First-principles data

| formula | space group | system | theory | remark | result |
|---|---|---|---|---|---|
| vacancy on the Ga site near the interface of HfO2 and GaAs (110) | - | d = 7.1 Å from interface 2 into GaAs, bottom (110) face of GaAs facing HfO2, 4-fold As coordination | TASK | one site in one model; a metastable level in HSE06; the same calculation in HSE06 missed its lab check | E_t − E_v (-1/-2), GaAs 0.32 eV |
| amorphous In-Ga-Zn-O (In:Ga:Zn = 2:3:1) | - | In atom (bonded to 5 O; to 6 O without the defect; 2.45 Å from the defect) at an O vacancy holding one H (charge -1; as H on metal; the missing O was bonded to 1 In, 1 Ga and 2 Zn; nearest metals Zn at 1.8 Å, Zn at 1.9 Å, Ga at 2.1 Å, In at 2.4 Å and In at 3.4 Å) | r2SCAN | such values missed their lab check, which had only other elements; a learned potential made the glass; metals trap two of the electrons, and in HSE06 such forms are almost never as stable as charge +1 | ¹¹⁵In quadrupolar coupling constant C_Q -346 MHz; asymmetry η_Q of the quadrupole coupling tensor 0.77 |
| gas-phase dissociative ionization e⁻ + Se(NMe2) → Se + NMe2⁺ (rearranged) + 2 e⁻ | - | - | CCSD(T)//ωB97X-D3(BJ) | not checked against measurements | thermochemical onset at 0 K 8.18 eV |
| IrAl3 | P63/mmc | Na3As-type structure, in tension along [10-10], other stresses relaxed | r2SCAN | - | E (small strain) 131 GPa |
| post-reaction adduct of the vapor-phase protonolysis Ti(N(CH3)2)4 + HI → Ti(N(CH3)2)3I + HN(CH3)2 | - | calculated as a singlet | ωB97X-D3(BJ) | - | entropy difference ΔS vs. free reactants (298 K, 1 bar) -166.9 J/(mol K); Hirshfeld partial charge summed over the first reactant's atoms 0.14 e |
| an extra Sn atom in amorphous SiOCN with 11% H | - | charge +1, mean over cells' lowest sites | r2SCAN | this method missed its lab check; the glass is a bond-switching model | minimum interatomic distance to Sn 2.36 Å |
| near-interface Si dangling bond with three Si back-bonds at HfSiO4/Si(001) | - | 0.6 Å into the Si from interface 1, the upper (001) face of Si against HfSiO4, total charge 0, reaction: Si-H + HF → Si-F + H2 | HSE06 | one path at one site in one model; not checked against measurements | energy of the initial state with respect to a lone neutral passivated site and a free HF molecule -0.17 eV; ΔE_TS relative to a lone neutral passivated DB and HF gas 1.27 eV; product-state energy referenced to the isolated neutral passivated defect and gaseous HF -0.41 eV; reaction energy for infinitely separated reactants and products -0.64 eV |
| wurtzite gallium mononitride | P6_3mc | Mn–vacancy complex (Mn_Ga–V_Ga), charge +1, spin 2, about C1 symmetry, nucleus: N with 3 Ga at 1.93 Å, 3.89 Å from the atom with the most spin | DD-PBE0 on HSE06 geometries | a state with opposed spins is lower; the ground state is unsure | ¹⁴N isotropic hyperfine coupling constant 8.39 MHz; dipolar hyperfine coupling T of ¹⁴N (A∥ = A_iso + 2T) 9.11 MHz; quadrupolar coupling constant C_Q for nitrogen-14 3.85 MHz; net unpaired spin inside the atomic Voronoi polyhedron 0.797 electrons |
| zinc-blende BP | F-43m | Cr on B's site, charge -1, no free-carrier scattering, 1e20 defects/cm³ | r2SCAN + T-matrix and Boltzmann transport | this method missed its lab check on dopants that give free carriers | κ_L reduction at room temperature 64 %; 300 K thermal resistivity rise due to defects 3.8 m K/kW |
| amorphous In-Ga-Zn-O (In:Ga:Zn = 1:1:4) | - | Zn atom (bonded to 4 O at 1.94 to 2.02 Å), quenched structure 5, no defects | r2SCAN with semicore states | such values missed their lab check; a learned potential made the glass | C_Q (e²qQ/h) of ⁶⁷Zn -10.9 MHz |
| decomposition of adsorbed CHCHC to adsorbed CCHC and adsorbed H on silicon-terminated HfSi(210) (indexed with b < c < a) | - | - | harmonic transition-state theory on RPBE//rev-vdW-DF2 | - | log10 of the forward rate coefficient in s⁻¹ at 200 °C 1.3; log10 of the forward rate coefficient in s⁻¹ at 300 °C 3.4; log10 of the forward rate coefficient in s⁻¹ at 400 °C 4.9; log10 of the reverse rate constant in s⁻¹ at 300 °C, per site at unit coverages 8.0 |
| gaseous Ti(vinyl)(NMe2)3 | - | name: tris(dimethylamido)(vinyl)titanium | ωB97X-D3(BJ) | - | central atom–ligand distance d(Ti–C) 2.106 Å; central atom–ligand distance d(Ti–N) 1.877 Å; C–Ti–N angle 108 °; angle subtended at Ti by two N atoms 111 ° |
| amorphous In-Ga-Zn oxide (In:Ga:Zn = 1:4:1) | - | O atom (bonded to 1 In, 2 Ga and 1 Zn; 2.83 Å from the defect) at an O vacancy (charge +2; the missing O was bonded to 2 Ga and 1 Zn; nearest metals Ga at 2.1 Å, Ga at 2.4 Å, Ga at 2.8 Å, Ga at 3.0 Å and Zn at 3.2 Å) | r2SCAN | not checked against measurements; a learned potential made the glass; without the cell's charged background, about 0.2 eV higher per unit of positive charge; with the core hole its sign may differ | O 1s binding energy shift in the initial-state approximation, relative to the O mean in the pristine film 1.09 eV; initial-state ΔBE(O 1s) vs. the same atom without the defect 0.07 eV |
| extra cobalt atom in CH2-bridged organosilicate glass (SiCOH) with a CH2 bridge fraction of 0.25 | - | in charge state +2, E_F = (E_VBM + E_CBM)/2, averaged over the most favourable site per cell | r2SCAN+rVV10 on r2SCAN geometries | not checked against measurements; the glass is a bond-switching model | E_sol (ref. bulk Co) 4.92 eV; solution energy (atomic Co reference) 0.02 eV |
| reaction Mo(N(CH3)2)* → Mo(CH3NCH2)* + H* on Mo/Si-terminated tetragonal MoSi2(110) | - | - | r2SCAN+rVV10//rev-vdW-DF2 | this method puts whole depositions too far uphill | reaction energy E_rxn, non-interacting separate adsorbates 0.34 eV |
| bare GaAs(110) | - | surface Ga atom (bonded to 3 As, and to C of the adsorbate; 0.1 Å below the adsorbate-free surface's top heavy atom) beside the adsorbed product of the step AlMe3 → AlMe2* + Me*, coverage 0.74 per nm² | r2SCAN+rVV10 | the product may have lower forms | shortest Ga–As bond length 2.49 Å; maximum Ga–As bond length 2.58 Å; bond length between surface Ga and adsorbate C 1.97 Å |
| Si_Ga at the 180° domain wall parallel to (11-20) in hexagonal wurtzite GaN | - | armchair inversion domain boundary, defect charge state +1, one defect per 114 Å² of wall area, wall kept planar as it moves | r2SCAN+rVV10 | not checked against measurements; uncorrected for its images' field, which can attract the wall | barrier to the wall stepping through the defect in the more favourable direction 2.807 eV; domain-wall step barrier through the defect, harder direction 2.807 eV; overall energy barrier for the domain wall to pass the defect, easier direction 2.807 eV; ΔE_barrier for the DW to pass the defect, overall, harder direction 2.807 eV |
| amorphous In-Zn oxide (In:Zn = 1:2) | - | Zn atom (bonded to 5 O at 1.94 to 2.32 Å), defect-free, quenched sample 5 | r2SCAN with semicore states | such values missed their lab check; a learned potential made the glass | C_Q (e²qQ/h) of ⁶⁷Zn 27.4 MHz |
| beta-trisilicon tetranitride | - | C in an interstitial position (C_i), defects of charge -2 at 1×10²⁰ cm⁻³, no scattering by free electrons or holes, mean over crystal directions | PBEsol (partly with r2SCAN force constants) + T-matrix and Boltzmann transport | the same calculation in r2SCAN missed its lab check on dopants that give free carriers; the defect's scattering is probably a little low; this method makes the pure crystal's conductivity far too high; a defect's relative effect may be much too large | κ_L reduction at room temperature 55 % |
| hydroxylated (-111) surface of monoclinic HfO2 with 2.3 terminal OH/nm² and 2.3 bridging OH/nm² | - | band of the skeletal bend at Mo bonded to five F and two O (mixed with the skeletal bend at Hf bonded to F and six O; the lower in wavenumber of 2 such; one mode per cell) at the reacting site after the step O-H* + MoF6 → O-MoF5* + HF, cell covering 1.3 square nanometres | PBEsol | such values missed their lab check in r2SCAN+rVV10; other bonds also changed, which the equation doesn't show; the product may have lower forms; less sure, as it couples to atoms that were held | ω_harm 310 cm⁻¹ |
| perovskite SrHfO3 with 1 Ce for Hf in 8 formula units | - | stress-free, space group P-1 | DD-PBE0 on r2SCAN+rVV10 geometries | not checked against measurements | computed energy gap 5.04 eV |
| Ir(111), with a quarter layer of O in fcc hollows (2×2) | - | band of the C-H stretch of CH bonded to two C and Ru (the lower in wavenumber of 2 such; one mode per cell) at the reacting site after the step RuCp2 → C10H9Ru* + H* (RuCp2 dissociates at a C-H bond of a ring), cell covering 1.0 square nanometres | PBEsol | the product may have lower forms | mean bond distance of the stretching bonds 1.099 Å |
| hydroxylated (0001) slab of wurtzite ZnO (bridging OH: 5.6 nm⁻²) | - | surface O atom (bonded to 3 Zn, and to In of the adsorbate; level with the adsorbate-free surface's top heavy atom) beside the adsorbed product of the step O-H* + InCp → O-In* + CpH, surface coverage 0.92 nm⁻² | PBEsol ΔSCF on r2SCAN+rVV10 geometries | its lab check passed, but had no case like this; the slab has an unscreened polarization field; the slab's own field lowers the top's lines by roughly 0.2 eV against the substrate's; the product may have lower forms | O 1s core-level binding energy (CLBE, from the surface's pre-adsorption vacuum level, aligned to one measured peak) 532.74 eV; O 1s relative binding energy (substrate line set to zero) -0.79 eV |
| osmium(0001) surface | P6_3/mmc | Os atom 2.08 Å beneath the top atom of a relaxed 1×1 slab, 17.3 Å thick, cleaved across a 2.16 Å interlayer gap | r2SCAN | - | atomic displacement along the outward surface normal from the bulk-truncated position 0.01 Å; lateral atomic relaxation from the bulk-truncated position 0.00 Å; net Bader charge 0.09 e; closest Os–Os separation 2.611 Å |
| protonolysis reaction TaI5 + CH3CH(CH3)OH → Ta(CH3CH(CH3)O)I4 + HI in the gas phase | - | - | PBE0-D3(BJ)//ωB97X-D3(BJ) | the same calculation in ωB97M-V missed its lab check on transition metals' reaction enthalpies | heat of reaction ΔH at 298 K -53.7 kJ/mol |
| amorphous SiO2 with 4.1 OH/nm² | - | reaction O-H* + O-Cu(acac)* → (O)2Cu* + Hacac (later ligand exchange; following O-H* + Cu(acac)2 → O-Cu(acac)* + Hacac; the grafted Cu is bonded to one O and one OH of the surface), cell cross-section 1.45 nm² parallel to the surface | transition-state theory on rev-vdW-DF2//r2SCAN+rVV10 | r2SCAN+rVV10 missed its lab check on barriers; may be largely strain; one patch of a glass that a learned potential made; the products lie above the transition state | log10(k/s⁻¹) at 100 °C 2.7; log10(k/s⁻¹) at 200 °C 4.7; log10(k/s⁻¹) at 300 °C 5.9; log10(k/s⁻¹) at 400 °C 6.8 |
| tungsten(IV) selenide | P6_3/mmc | polytype 2H, tensile axis [10-10], other σ_ij = 0 | optB88-vdW | - | true tensile stress at 30% strain 21.6 GPa; true tensile stress at 32.5% strain 20.5 GPa |
| 3C-carborundum | F-43m | substitutional Ga impurity at the Si site (Ga_Si), 3C polytype, charge 0, spin 1/2, about C3v symmetry, nucleus: Si with 4 C at 1.87 to 1.89 Å, 4.9 Å from the atom with the most spin, mean of 3 alike | r2SCAN on HSE06 geometries | the isotropic part lacks core polarization | ²⁹Si isotropic hyperfine coupling constant 2.76 MHz; ²⁹Si dipolar hyperfine coupling T (A∥ = a_iso + 2T) -1.74 MHz |
| indium zinc oxide (amorphous, 1 In per 3 Zn) | - | Zn atom (bonded to 4 O; 3.20 Å from the defect) at interstitial H (charge -1; as H on metal; nearest metals In at 1.8 Å, Zn at 2.5 Å, Zn at 2.6 Å, Zn at 2.7 Å and Zn at 3.2 Å) | r2SCAN | not checked against measurements; a learned potential made the glass; usually not the lowest form at this charge; without the cell's charged background, about 0.2 eV higher per unit of positive charge; with the core hole its sign may differ | Zn 1s binding energy shift in the initial-state approximation, relative to the Zn mean in the pristine film -0.32 eV; initial-state ΔBE(Zn 1s) vs. the same atom without the defect 0.00 eV |
| 1L CuLaP2S6 (CuInP2S6 prototype) | - | nonpolar reference, fully relaxed | r2SCAN | not checked against measurements | E_rel (reference: polar phase) 290.21 meV per 10-atom cell |
| amorphous Ga-Zn oxide (Ga:Zn = 1:1) | - | O atom (bonded to 1 Ga and 3 Zn; 3.13 Å from the defect) at an O vacancy holding two H (charge +2; as one H on metal and a hydroxyl; the missing O was bonded to 2 Ga and 1 Zn; nearest metals Ga at 1.7 Å, Ga at 1.9 Å, Zn at 2.3 Å, Zn at 2.7 Å and Ga at 3.4 Å) | r2SCAN | such values missed their lab check; a learned potential made the glass | ¹⁷O NMR quadrupolar coupling parameter C_Q 1.94 MHz; asymmetry η_Q of the quadrupole coupling tensor 0.78 |
| hydroxyl-covered α-Al2O3(0001) surface bearing 15.3 bridging OH groups nm⁻² | - | reaction O-H* + (O)2BCl* → (O)3B* + HCl (later ligand exchange; following O-H* + BCl3 → O-BCl2* + HCl and then O-H* + O-BCl2* → (O)2BCl* + HCl; the grafted B is bonded to two O and one OH of the surface), cell cross-section 1.37 nm² parallel to the surface | RPBE//r2SCAN+rVV10 | not checked against measurements | ΔE_rxn (separated products) -0.15 eV; reaction energy to the adsorbed products, before desorption -0.28 eV; energy required to desorb the gaseous product 0.13 eV |